Computed values

At the r²SCAN level, the (001) surface of Cr7(PO4)6 [P-1] shows an ionization potential of 4.5 eV.
At the r2SCAN+rVV10 level, the (12-1) surface of BaCaBiF7 [P21/c] shows an ionization potential of 7.6 eV.
At the r²SCAN level, a (1 1 0)-oriented thortveitite-type Ge2In2O7 surface [C2/m, #12] shows an ionization potential of 7.7 eV.
At the r²SCAN level, a (2-1-12)-oriented trigonal GeO6SrTe surface [P312, #149] shows an ionization potential of 6.7 eV.
According to r2SCAN+rVV10, a (0 0 1)-oriented tetragonal CuIn3P2S2 surface [P-4m2, #115] has an ionization potential of 6.3 eV.
At the r²SCAN level, a (2 0 -1)-oriented monoclinic O13Sr2Ti6 surface [C2/m, #12] shows an ionization potential of 3.3 eV.
At the r²SCAN level, a (1 0 1)-oriented tetragonal Cl4Cu2Zn surface [I-42m, #121] shows an ionization potential of 5.7 eV.
At the r2SCAN+U level, a (10-14)-oriented trigonal Mg4O9V2 surface [P-3c1, #165] shows an ionization potential of 6.5 eV.
At the r²SCAN level, a (0 1 0)-oriented orthorhombic LiP3Si3 surface [Pbam, #55] shows an ionization potential of 5.3 eV.
At the r²SCAN level, the (10-1) surface of β-Ca2SiO4 [P21/c] shows an ionization potential of 6.1 eV.
According to r2SCAN+rVV10, a (1 0 0)-oriented monoclinic GeSbSe surface [C2/m, #12] has an ionization potential of 4.8 eV.
According to r²SCAN, a (2 0 -1)-oriented monoclinic Ba(BrO3)2·H2O surface [C2/c, #15] has an ionization potential of 7.3 eV.
At the r2SCAN+rVV10 level, the (101) surface of α-AgSbS2 [C2/c] shows an ionization potential of 5.2 eV.
According to r²SCAN, a (0001)-oriented rhombohedral Al2As2O7Sr surface [R-3, #148] has an ionization potential of 4.8 eV.
At the r²SCAN level, a (01-12)-oriented rhombohedral Al2CO surface [R-3m, #166] shows an ionization potential of 3.4 eV.
According to r²SCAN, a (0 1 1)-oriented double perovskite La2NaO6Ru surface has an ionization potential of 3.6 eV.
At the r²SCAN level, the (100) surface of MgCo2O4 [Fd-3m] (no spin) shows an ionization potential of 4.9 eV.
According to r2SCAN+rVV10, the (10-10) surface of hexagonal antiperovskite Ba3SbN [P63/mmc] has an ionization potential of 3.3 eV.
According to r2SCAN+rVV10, the (311) surface of Ho2PdO4 [Cmce] (remark: 4f levels left out) has an ionization potential of 5.4 eV.
According to r²SCAN, a (1 2 1)-oriented orthorhombic AgLi3Se2 surface [Ibam, #72] has an ionization potential of 4.9 eV.
According to r²SCAN, a (1 0 1)-oriented monoclinic GeO5Pb3 surface [P21, #4] has an ionization potential of 5.5 eV.
At the r²SCAN level, the (111) surface of Ca2ZrO4 [Pbam] shows an ionization potential of 5.0 eV.
According to r²SCAN, a (0 0 1)-oriented stannite BeCu2Se4Sn surface has an ionization potential of 4.8 eV.
At the r²SCAN level, a (0 1 0)-oriented orthorhombic CoCs2Se2 surface [Ibam, #72] shows an ionization potential of 2.5 eV.
At the r2SCAN+rVV10 level, a (11-20)-oriented trigonal Cd5SeTe4 surface [P3m1, #156] shows an ionization potential of 5.6 eV.
According to r²SCAN, a (0001)-oriented γ-Ba4O9Ta2 surface [P63/m, #176] has an ionization potential of 3.5 eV.
At the r2SCAN+rVV10 level, a (0 0 1)-oriented triclinic F12MnSb2 surface [P-1, #2] shows an ionization potential of 8.4 eV.
According to r2SCAN+rVV10, a (10-10)-oriented hexagonal LiMnO4·3H2O surface [P63mc, #186] (NSP calculation) has an ionization potential of 8.1 eV.
According to r2SCAN+rVV10, a (1 1 2)-oriented tetragonal S2Sr surface [I4/mcm, #140] has an ionization potential of 4.0 eV.
According to r²SCAN, a (0 0 1)-oriented orthorhombic B2O4Sr surface [Pbcn, #60] has an ionization potential of 6.2 eV.
According to r²SCAN, a (1 1 2)-oriented infinite-layer FeO2Sr surface has an ionization potential of 3.8 eV.
At the r²SCAN level, a (3 1 -1)-oriented monoclinic O10Se3Y2 surface [C2/c, #15] shows an ionization potential of 6.9 eV.